* (100) delta-Ni₂Si surface, 10.0 Å slab: r2SCAN electron work function 4.70 eV [observed: Ni2Si (Pnma): work function 4.79 eV (polycrystal)]
* Pd2Si (P-62m), (10-10) surface, 22.2 Å film: PBEsol (remark: doubtful: it includes the strain energy of another functional's geometry) surface energy γ 1.86 J/m²
* stishovite (SiO2) (P42/mnm), neutral F interstitial, 24-atom cell: mBJ net spin magnetization integrated over the cell 1 μ_B, maximum spin magnetic moment on a single atom 0.679 μ_B
* NiPS₃, 2D form: LDA (remark: doubtful) electron work function 5.21 eV